DFT results

Compound; Space group; Case; lab value; Method; Remark; Surface energy [J/m²]
Au; Fm-3m; (111) surface, 11.8 Å film; Au (fcc, Fm-3m): mean surface energy = 1.4 J/m²; DFT-LDA; doubtful: it includes the strain energy of another functional's geometry; 1.18
fluorite CaF₂; -; (111) face, 9.2 Å film; surface energy = 0.45 J/m² (fluorite, single crystal, (111) face, cleavage); PET-MAD-S 1.6 (machine-learned potential); -; 0.50
ordered W₀.₅Mo₀.₅N; P3m1; (11-20) face, 8.7 Å film; -; GGA-PBE; doubtful: it includes the strain energy of another functional's geometry; 1.22
ordered In₀.₅Al₀.₅P₀.₅As₀.₅; R3m; (11-20) face, 8.2 Å film; -; PBE+D3(BJ); doubtful: it includes the strain energy of another functional's geometry; 0.74
Cd₂AsCl; P3m1; (11-20) face, 8.8 Å film; -; PBE+D3; doubtful: it includes the strain energy of another functional's geometry; 0.33
ZrSiC₂; R3m; (11-20) face, 8.3 Å film; -; PET-OMAD-S (machine-learned potential); -; 1.34
antifluorite Rh₂P; -; (111) face, 9.5 Å film; -; GGA-PBEsol; -; 1.83
HfSiC2; R3m; (11-20) surface, 6.6 Å film; -; GGA-PBEsol; doubtful: it includes the strain energy of another functional's geometry; 1.74
AlFeLa₂O₆; R-3; (11-20) face, 11.1 Å film; -; r²SCAN; "not the ground state; doubtful: it includes the strain energy of another functional's geometry"; 1.21
Ni₂YB₂C; I4/mmm; (100) face, 7.1 Å film; -; PET-OMat-S (machine-learned potential); -; 2.05
Cr₂Nb₂CN; P4mm; (110) face, 8.5 Å film; -; DFT-LDA; doubtful; 2.32
Zn₃S₂Se; Imm2; (010) face, 5.8 Å film; -; Stillinger-Weber (force field); -; 1.14
In3Al2NAs4; R3m; (010) surface, 8.1 Å film; -; GGA-PBEsol; -; 0.51
CdGePAs; R3m; (11-20) face, 8.1 Å film; -; GGA-PBE; doubtful: it includes the strain energy of another functional's geometry; 0.18
ordered PtGe₀.₅Si₀.₅; Pmn2₁; (100) face, 3.6 Å film; -; PW91; doubtful: it includes the strain energy of another functional's geometry; 0.86
Fe2AlB2; Cmmm; (100) surface, 7.2 Å film; -; GGA-PBEsol; -; 3.30
ordered SnSe₀.₅Te₀.₅; C2/m; (100) face, 7.1 Å film; -; GGA-PBEsol; -; 0.41
zinc blende InN; -; (110) face, 8.8 Å film; -; GGA-PBEsol; -; 1.46
Cu2SnS3; Cc; (010) surface, 11.4 Å film; -; GGA-PBE; doubtful: it includes the strain energy of another functional's geometry; 0.38
MgTa2O6; P42/mnm; (001) surface, 18.4 Å film; -; GGA-PBE; doubtful: it includes the strain energy of another functional's geometry; 1.99
wurtzite CdTe; P63mc; (10-10) surface, 15.7 Å film; -; PET-OMat-S (machine-learned potential); -; 0.17
InAg; P-6m2; (11-20) face, 9.7 Å film; -; PET-OMat-S (machine-learned potential); -; 0.40
hcp Pb; P63/mmc; (0001) surface, 8.8 Å film; Pb (Fm-3m): mean surface energy = 0.56 J/m² (generally measured just below the melting point); PET-MAD-S 1.6 (machine-learned potential); -; 0.36
HfZrN2; P-6m2; (11-20) surface, 4.7 Å film; -; optB88-vdW; doubtful: it includes the strain energy of another functional's geometry; 2.81